| Formula | System | Method | Remark | Shortest distance from the molecule's La to an inhibitor's C [Å] | Height of the precursor's La above the undisturbed layer's top heavy atom [Å] | Net Bader charge of the adsorbed molecule [e] |
|---|---|---|---|---|---|---|
| OH-terminated amorphous HfO2 (6.7 OH nm⁻²) | tris(cyclopentadienyl)lanthanum adsorbed on a full inhibitor layer of aniline (bound by aniline + OH* → C6H6N* + H2O; 4.2 per nm²), less one molecule per cell,, 1.19 nm² supercell | r²SCAN+rVV10 | one patch of a glass that a learned potential made | 3.06 | 0.4 | -0.01 |